Computed values

Q: What does HSE06+D3 give for PSe$_{3}$Zn (R$\bar{3}$)?
A: The calculated band gap is 2.31 eV.

Task: estimate the r2SCAN meta-GGA result for ordered W$_{0.5}$Mo$_{1.5}$Nb (Cmmm).
Answer: density of states within about 0.2 eV of the Fermi level 0.496 states/eV per atom, Drude plasma energy (mean over directions) 7.177 eV and resistivity times mean free path, ρλ (mean over directions) 8.143 10⁻¹⁶ Ω m²

Task: estimate the HSE06 hybrid DFT result for W2PtIr (Amm2) (on the lattice of W2PtAg).
Answer: density of states within about 0.2 eV of the Fermi level 0.466 states/eV per atom

Q: What does HSE06 hybrid DFT give for Ir$_{2}$ZnZr (P4/mmm)?
A: The elastic constant C13 is 197.3 GPa, the elastic constant C33 is 293.5 GPa, the elastic constant C44 is 109.7 GPa, the Poisson's ratio (Hill average) is 0.328, the longitudinal speed of sound in a polycrystal is 4.800 km/s and the transverse speed of sound in a polycrystal is 2.426 km/s.

Task: estimate the r2SCAN meta-GGA result for BaF$_{6}$Si (R$\bar{3}$m) (ε = +3% along [0001], all other strain components zero).
Answer: calculated band gap 8.54 eV

Task: estimate the PET-MAD-S 1.6 (machine-learned potential) result for BaGeO$_{3}$ (R$\bar{3}$) (under biaxial strain of -0.5% in the (11$\bar{2}$0) plane).
Answer: energy relative to the unstrained cell 0.373 meV/atom and mean in-plane stress, positive in tension -0.893 GPa

Task: estimate the PET-OMat-S (machine-learned potential) result for ZnSnAs2 (R3m).
Answer: energy relative to the I-42d structure 31.28 meV/atom

Task: estimate the GAM result for GaKSi (P$\bar{6}$m2) (remark: doubtful).
Answer: hole mass (harmonic mean over directions) 0.430 m_e

Q: What does HSE06 hybrid DFT give for Mg2SSe (R-3m)?
A: The calculated band gap is 2.89 eV.

Task: estimate the DFT (PBEsol) result for Ge$_{2}$Si$_{2}$TiV (F222).
Answer: bulk modulus 152 GPa

Q: What does r2SCAN meta-GGA give for Ba$_{2}$BiNbO$_{6}$ (R$\bar{3}$) (under biaxial strain of +1% in the (0001) plane)?
A: The volume is 15.9 Å³/atom.

Q: What does HSE06 hybrid DFT give for C$_{6}$SiSn$_{5}$ (Cm)?
A: The calculated band gap is 0.00 eV.

Task: estimate the PBEsol+D3 result for RbLiTeI6 (P312) (remark: doubtful: it relaxed to a cell whose proportions differ from the given one's by over 8%).
Answer: elastic constant C13 10.27 GPa, elastic constant C33 17.57 GPa, elastic constant C44 4.97 GPa, Poisson's ratio (Hill average) 0.407, longitudinal speed of sound in a polycrystal 2.065 km/s and transverse speed of sound in a polycrystal 0.817 km/s

Q: What does HISS give for Ge$_{2}$Ni$_{2}$PdV (P4mm) (pressure: 15 GPa)?
A: The volume is 12.2 Å³/atom.

Q: What does r2SCAN+rVV10 give for HfInZn (I4mm)?
A: The volume is 19.0 Å³/atom.

Task: estimate the HSE06 hybrid DFT result for AgKTe (P$\bar{6}$2m) (remark: doubtful).
Answer: calculated band gap 0.30 eV

Q: What does HLE17 give for In$_{2}$N$_{5}$PSi$_{2}$Sr$_{2}$ (P1)?
A: The hole mass (harmonic mean over directions) is 1.925 m_e.

Q: What does DFT (PBEsol) give for BaRu2GeP (I4mm)?
A: The phonon-limited resistivity at 300 K is 21.8 μΩ cm.

Q: What does r2SCANh give for CuLaS$_{2}$ (P3m1) (pressure: 1 GPa)?
A: The calculated smallest direct gap is 2.844 eV.

Task: estimate the HSE06 hybrid DFT result for BaO$_{8}$Si$_{2}$Sr$_{2}$Zn (P$\bar{3}$m1) (under biaxial strain of -1.5% in the (11$\bar{2}$0) plane).
Answer: calculated band gap 6.47 eV

Task: estimate the HSE06 hybrid DFT result for Ta3Cr (P4/mmm) (+2% biaxial strain in the (100) plane, other dimensions held).
Answer: density of states within about 0.2 eV of the Fermi level 0.873 states/eV per atom, mean Fermi velocity 4.618 10⁵ m/s, energy relative to the unstrained cell 18.19 meV/atom and mean in-plane stress, positive in tension 8.604 GPa

Q: What does DFT-LDA give for TaPt2 (I4/mmm)?
A: The density of states within about 0.2 eV of the Fermi level is 0.420 states/eV per atom and the mean Fermi velocity is 5.094 10⁵ m/s.

Q: What does HSE06 hybrid DFT give for LiNa$_{2}$SbSe$_{4}$ (I$\bar{4}$) (in the unit cell of Na$_{2}$LiPSe$_{4}$)?
A: The calculated band gap is 2.17 eV.

Task: estimate the DFT (PBEsol) result for Cu$_{2}$Se$_{3}$SnTeZn (Cm).
Answer: calculated band gap 0.00 eV

Q: What does optPBE-vdW give for MnSi2 (P6422)?
A: The net magnetic moment is 0.33 μB/atom.

Task: estimate the r2SCAN meta-GGA result for KNaLiSb (R3m).
Answer: density 2.398 g/cm³, mean distance to the nearest neighbour 3.075 Å, lattice constant a 5.032 Å, lattice constant c 18.07 Å and mean distance from the Sb site to its 6 nearest neighbours 3.005 Å

Q: What does DD-RSH-CAM give for ordered In$_{0.25}$Al$_{0.75}$P (P$\bar{4}$3m)?
A: The calculated band gap is 2.43 eV.

Q: What does optB88-vdW give for ordered Hf$_{0.5}$Zr$_{0.5}$GeO$_{4}$ (Cm) (pressure: 10 GPa)?
A: The calculated band gap is 3.80 eV.

Task: estimate the r2SCAN meta-GGA result for AsAuO$_{4}$ (C2/c).
Answer: density 6.058 g/cm³, mean distance to the nearest neighbour 1.749 Å, lattice constant a 8.031 Å, lattice constant b 5.878 Å, lattice constant c 7.849 Å and β of the conventional cell 96.33 °

Q: What does r2SCAN meta-GGA give for Nb$_{2}$O$_{6}$Pb (C2/m) (under biaxial strain of -3% in the (001) plane) (remark: without LO-TO splitting)?
A: The highest zone-center phonon frequency is 840 cm-1.

Task: estimate the DFT (PBEsol) result for AuGa$_{2}$Mg$_{4}$Pt$_{3}$ (C2) (under biaxial strain of +3% in the (001) plane).
Answer: density of states within about 0.2 eV of the Fermi level 0.305 states/eV per atom, energy relative to the unstrained cell 16.11 meV/atom and mean in-plane stress, positive in tension 4.723 GPa

Q: What does DFT (PBEsol) give for HfS$_{2}$ (P2$_{1}$/c) (remark: doubtful)?
A: The mean electronic relative permittivity is 11.65 and the long-wavelength refractive index (mean over directions) is 3.414.
In the lab, HfS2 (CdI2 type, P-3m1) shows an electronic permittivity of 5.3 (in the basal plane, 298 K, infrared reflectance). In the lab, HfS2 (P-3m1) shows a refractive index of 2.49.